{"formula": "MgO", "sg": "Fm-3m", "case": "vacancy of Mg next to interstitial H, charge 0, spin 1/2, about C4v symmetry, nucleus: Mg with 6 O at 2.01 to 2.23 Å, 2.23 Å from the atom with the most spin", "xc": "r2SCAN on HSE06 geometries", "remark": "HSE06, which gave the structure, may spread the hole too far", "²⁵Mg nuclear quadrupole coupling constant [MHz]": 4.49, "spin density integrated over the atom's Voronoi cell [electrons]": 0.005}
{"formula": "α-quartz silicon dioxide", "case": "Mg_Si-N_O pair, charge +1, spin 1, about C1 symmetry, nucleus: Mg with 4 O at 1.84 to 2.19 Å, part of the defect, 3.49 Å from the atom with the most spin", "xc": "hybrid DFT (HSE06)", "²⁵Mg nuclear quadrupole coupling constant [MHz]": 22.3, "electric field gradient asymmetry parameter": 0.78, "spin density integrated over the atom's Voronoi cell [electrons]": 0.000}